Mo2P in Pnnm | r²SCAN | ΔE$_f$ -0.41 eV atom⁻¹
RuTa$_4$Te$_4$ in P4/mcc | r²SCAN | ΔE$_f$ -0.39 eV atom⁻¹